Calculated properties

Compound	Space group	Method	Volume [Å³/atom]
LiDyS2	P-3m1	r2SCAN+rVV10	20.4